rock-salt BiSc, uniaxial strain ε = +0.5% along [111]
functional: PBEsol
remark: without LO-TO splitting
maximum zone-center phonon frequency (no LO-TO splitting): 197 1/cm

trigonal gallium aluminum arsenide Ga3AlAs4 (space group P3m1, no. 156), under biaxial strain of +1.5% in the (0001) plane
functional: SevenNet-0 (machine-learned potential)
cell volume per atom: 24.2 Å³/atom